V_O–2F complex near the interface of a-HfO<sub>2</sub> on a-InGaZnO<sub>4</sub>, 2.0 Å into the a-InGaZnO<sub>4</sub> from interface 2
functional: r2SCAN meta-GGA
remark: one site in one model; a nearby site is lower; a lower state of another sort isn't counted; a lower structure may be missing; not checked against measurements
interstitial-F binding energy (positive if bound) relative to 2 separate F_i 5.0 Å into amorphous InGaZnO<sub>4</sub>, Fermi energy at the a-InGaZnO<sub>4</sub> CBM: 1.56 eV